{"formula": "a free-standing (100) film of 8 cation layers cut from tetragonal (P42/nmc) ZrO2", "case": "indexed on a 3.6 × 3.6 × 5.2 Å cell, with 3 × (O replaced by NH) on each face per 37 Å² cell", "xc": "r²SCAN+rVV10", "remark": "not checked against measurements; it may have no barrier to the lower form; only metastable", "mean bond length of N bound to 4 cations (inside the film) [Å]": 2.16, "mean Bader charge of N bound to 4 cations (inside the film) [e]": -1.67}
{"formula": "substrate-free HfO2 film with a thickness of 8 cation layers, cut parallel to the (110) plane of the polar Pca21 crystal", "case": "c as the polar axis, 3 surface oxygen exchanged one-for-one for NH on each side per 36 Å² cell", "xc": "r²SCAN+rVV10", "remark": "not checked against measurements", "mean bond length of N bound to 4 cations (inside the film) [Å]": 2.14, "mean Bader charge of N bound to 4 cations (inside the film) [e]": -1.63}
{"formula": "substrate-free Hf0.5Zr0.5O2 film with a thickness of 6 cation layers, cut parallel to the (001) plane of the polar Pca21 crystal", "case": "polar axis c, Hf and Zr in alternate planes, with 1 × (3 O replaced by 2 N) on each face per 26 Å² cell, faces named by its polarization as cut", "xc": "r²SCAN+rVV10", "remark": "not checked against measurements; the film left that phase as it relaxed, and what it became depends on the search", "mean bond length of N bound to 4 cations (at the polarization's negative face) [Å]": 2.16, "mean Bader charge of N bound to 4 cations (at the polarization's negative face) [e]": -1.72, "mean bond length of O bound to 2 cations (at the polarization's negative face) [Å]": 2.03, "mean Bader charge of O bound to 2 cations (at the polarization's negative face) [e]": -1.31}